Simulation summary

r²SCAN+rVV10 run on TiN (100), bare, MoO2Cl2 adsorbed on a full inhibitor layer of pivalic acid (bound by tBuCOOH → C5H9O2* + ½ H2; 3.9 per nm²), cell footprint 1.78 nm² (remark: the adsorbed precursor is ionized, so this holds only at about one per cell; the reference layer relaxed to a lower form) finished: shortest distance from the molecule's Mo to an inhibitor's H = 3.19 Å, height of the precursor's Mo above the undisturbed layer's top heavy atom = 2.7 Å, net Bader charge of the adsorbed molecule = -0.41 e
PBE0-D3(BJ) on r²SCAN+rVV10 geometries run on amorphous SiO2, reaction Si-O + NH3 → Si-NH2 + H-O of one molecule with one Si-O bond, lowest found in a search over such bonds (remark: the same calculation in r2SCAN+rVV10 missed its lab check on reaction energies; a learned potential made the glass) finished: reaction energy (from the free gas and the empty glass, negative if favourable) = -0.42 eV
rev-vdW-DF2 run on the reaction Ru(tmm)(CO)3* → Ru(tmm)(CO)2* + CO* on Ru(10-11), tmm: trimethylenemethane (remark: this method missed its lab check; the saddle is mainly another motion than the bond's breaking) finished: activation barrier from the adsorbed reactant = 0.17 eV, energy of the transition state relative to the gas-phase reactant = -4.13 eV
HSE06 run on wurtzite ZnO (P6_3mc), (N_{O}–Vac_{O}) defect complex, charge 0, spin 1/2, about Cs symmetry, nucleus: O with 4 Zn at 1.94 to 1.99 Å, 1.94 Å from the atom with the most spin, mean of 2 alike, the higher in isotropic coupling's size of 2 such (remark: this charge is never the stable one) finished: isotropic ¹⁷O hyperfine coupling a = -18.2 MHz, axial ¹⁷O hyperfine coupling b (A∥ = a + 2b) = -3.89 MHz, quadrupole coupling eQVzz/h of ¹⁷O = -0.84 MHz, field-gradient asymmetry η = 0.34, net spin on the atom (in its Voronoi cell) = 0.026 electrons, net s spin on the atom (in its PAW sphere) = 0.002 electrons
r2SCAN run on IrSi (Pnma), freestanding (100) thin film (t = 0.83 nm), 9-atomic-layer slab, Si-terminated on both sides, unrelaxed spacing of 1.00 Å to the subsurface Ir layer finished: relaxed interlayer spacing (layers 1 and 2 from the top) = 0.848 Å, relaxed interlayer spacing (layers 2 and 3 from the top) = 0.975 Å, relaxed interlayer spacing (layers 3 and 4 from the top) = 0.774 Å
ωB97M-V/SMD//B3LYP-D4 run on TS3 for Si–N cleavage by HF in the SiBN cluster model Si(NH2)3-NHBH2 in aqueous solution, 3 further explicit waters, etchant at 1 mol/L, associative path; at this point: Si-N breaks and 2 H transfers finished: Si-N Wiberg bond order (bond to the leaving group) = 0.40, intrinsic atomic orbital charge on the central Si = 1.78 e, intrinsic atomic orbital charge on the leaving N = -0.87 e
ωB97X-D3(BJ) run on gaseous Ir(OH), name: hydroxoiridium finished: Ir-O distance = 1.865 Å
PBE0-D3(BJ)/SMD//B3LYP-D4 run on aqueous oxidation of the Si-H bond of SiH(SiH3)2-H (a cluster model of silicon) by H2O2 with HF, 3 more explicit waters, c(etchant) = 1 mol/L, etchant preassembled, oxidation in one step (remark: this method missed its lab check; B3LYP-D4 and ωB97M-V disagree, so the saddle may be misplaced) finished: Gibbs energy barrier at 25 °C (largest rise from the reactants or any minimum reached first) = 135.3 kJ/mol, log10 of the Eyring rate per bond in s⁻¹ (25 °C, 1 mol/L of preassociated etchant) = -10.9
scalar-relativistic Hartree-Fock run on pair of neutral Rb and Sn atoms in vacuum, lowest state identified, atoms colliding head-on, vs. initial relative kinetic energy (remark: not checked against measurements) finished: distance of closest approach (at 1000 eV) = 0.689 Å, distance of closest approach (at 3000 eV) = 0.4829 Å
r²SCAN+rVV10 run on amorphous silicon oxycarbide with 9% C and no H (modelled as Si42C10O64), one N2 molecule, at one cell's lowest site, centred 3.22 Å from the nearest atom of the undisturbed glass, closest contact N to O 3.04 Å (remark: not checked against measurements; the glass is a bond-switching model; for the intact gas, which may also react with the glass) finished: solution energy (from the free gas, negative if bound) = -0.29 eV, zero-point correction to the solution energy = 0.02 eV
transition-state theory with Eckart tunneling on ωB97M-V//ωB97X-D3(BJ) run on the gas-phase addition MoO2F2 + BCl3 → MoO(BCl2O)ClF2 (remark: not checked against measurements; a lower saddle may exist; may be far slower at low pressure) finished: log10 of the rate constant in cm³ molecule⁻¹ s⁻¹ (100 °C, high-pressure limit) = -16.7, log10 of the rate constant in cm³ molecule⁻¹ s⁻¹ (200 °C, high-pressure limit) = -16.2, log10 of the rate constant in cm³ molecule⁻¹ s⁻¹ (300 °C, high-pressure limit) = -15.9, log10 of the rate constant in cm³ molecule⁻¹ s⁻¹ (400 °C, high-pressure limit) = -15.6
rev-vdW-DF2 run on dissociation of adsorbed SiCl2F into SiCl2* and F* on Si-terminated Mo5Si3(110) finished: F-Si distance in the transition state (breaking bond) = 2.00 Å, magnitude of the transition state's imaginary frequency (rigid slab) = 81 cm-1, net Bader charge on the adsorbate in the transition state = -0.68 e, zero-point correction to the forward barrier = -0.03 eV
ωB97M-V//ωB97X-D3(BJ) run on fragmentation pathway [TiFCl2]⁺ → TiCl2 + [F]⁺ (gas phase) (remark: not checked against measurements) finished: dissociation energy at 0 K = 14.11 eV
HSE06 ΔSCF on r²SCAN geometries run on zinc-blende SiGe (F-43m), Ta on Si's site, an ordered alloy, charge +1, atom: Si with 4 Ge at 2.42 to 3.11 Å and 1 Ta at 2.48 Å, 2.5 Å from the defect (remark: such values missed their lab check; one k-point can split like atoms by about 0.3 eV; the frozen core may make Si's shifts 10 to 20% too large) finished: core-level Si 2p binding-energy shift (relative to the perfect crystal) = 0.25 eV
ωB97M-V//ωB97X-D3(BJ) run on the gas-phase silylation Rh(acac)(cod) + SiH4 → Rh(SiH3)(cod) + Hacac, Hacac: acetylacetone (enol), acac: acetylacetonate, cod: 1,5-cyclooctadiene (remark: not checked against measurements) finished: reaction enthalpy at 298 K = 146.5 kJ/mol, Gibbs energy of reaction at 100 °C and 1 bar = 121.8 kJ/mol, Gibbs energy of reaction at 200 °C and 1 bar = 114.7 kJ/mol, Gibbs energy of reaction at 300 °C and 1 bar = 107.6 kJ/mol, Gibbs energy of reaction at 400 °C and 1 bar = 100.3 kJ/mol
LAK ΔSCF on r²SCAN geometries run on HfO2/SiO2 (both amorphous) between (001)-oriented TiN electrodes with O added at an areal density of 1.7 nm⁻², Ti atom (bonded to 4 N at 1.98 to 2.11 Å and 1 O at 2.22 Å; 3.4 Å from the defect's centre; in the electrode's outer plane against the amorphous HfO2) at Al on N's site (2.3 Å into the amorphous HfO2 from the electrode's outer plane) in a stack (remark: atoms' shifts narrowly missed their lab check; one small model of the interface; includes a wider rearrangement of the stack; atoms move off their sites) finished: core-level Ti 2p binding-energy shift (relative to the same atom without the defect) = -0.65 eV
r2SCAN run on interface between bcc molybdenum (110) and fcc aluminum (111), listed from the bottom up, strained by up to 1.7%, each crystal's close-packed rows turned from the last one's by 12° (remark: this method missed its lab check; an idealized interface) finished: work of adhesion (between the lower Mo and the upper Al) = 3.89 J/m²
r²SCAN-D4//ωB97X-D3(BJ) run on gas-phase dissociative ionization e⁻ + TiCl4(OMe2) → TiCl3(OMe2) + Cl⁺ + 2 e⁻ (remark: not checked against measurements) finished: thermochemical threshold energy at 0 K = 16.52 eV
optB88-vdW//rev-vdW-DF2 run on dissociation of adsorbed CH3CHCO into adsorbed CH2CHCO and H on Co(0001) (remark: the same calculation in rev-vdW-DF2 missed its lab check) finished: activation barrier from the adsorbed reactant = 0.65 eV, energy of the transition state relative to the gas-phase reactant = -0.91 eV
PBEsol run on anatase-type TiO2 with Ti-site co-doping by 1 Mg and 2 Ta per 8 formula units, most stable configuration found, cell and ions fully relaxed, Cm symmetry (remark: not checked against measurements) finished: calculated band gap = 2.2 eV
ωB97M-V//ωB97X-D3(BJ) run on gas-phase dissociation AlH(OMe)⁺ → AlH⁺ + OCH3 (remark: not checked against measurements) finished: dissociation energy at 0 K = 4.73 eV
r²SCAN+rVV10//rev-vdW-DF2 run on reaction CH3CH(CH3)CH3(a) → CH3CH(CH2)CH3(a) + H(a) on Al-terminated γ-TiAl(110) (remark: not checked against measurements; the slab's lower magnetic state isn't used) finished: reaction energy (each species adsorbed separately) = 0.24 eV
scalar-relativistic r²SCAN run on pair of neutral Na and Os atoms in vacuum, state: lowest found, energy reference: free atoms (remark: not checked against measurements; lacks spin-orbit coupling, which matters here) finished: interaction energy (0.9 Å apart) = 150.5 eV, interaction energy (1 Å apart) = 96.84 eV, interaction energy (1.1 Å apart) = 61.99 eV, interaction energy (1.2 Å apart) = 39.94 eV, interaction energy (1.3 Å apart) = 25.69 eV, interaction energy (1.4 Å apart) = 16.62 eV
optB88-vdW//r²SCAN+rVV10 run on amorphous Si3N4 with 4.3 NH2 and 4.3 NH per nm², reaction N-H* + MoO2Cl2 → N-MoO2Cl* + HCl at a full inhibitor layer of benzoic acid (bound by PhCOOH + NH2* → C7H5O2* + NH3; 4.3 per nm²), 1.16 nm² cell (remark: not checked against measurements; its edge-sharing tetrahedra may be unusually reactive; one patch of a glass that a learned potential made; the slab has a lower form) finished: reaction energy (from the separated reactants to the separated products) = 1.60 eV